Computed values

According to PBEsol on r²SCAN geometries, one impact of a neutral 50 eV Kr atom on clean Si(100)-p(2×2) with buckled dimers (impact along the surface normal, target point offset 0.1 Å from the highest Si, lateral distances 0.10 Å to top Si and 1.82 Å to subsurface Si (1.4 Å deep), substrate temperature 0 K) (remark: not checked against measurements; the slab is thin for this impact; not converged with the k-mesh; one trajectory, not a mean) has a permanent energy change from the Kr impact (relaxed slab with the Kr and any ejected species at rest, vs. untouched slab and free projectile) of 10.03 eV.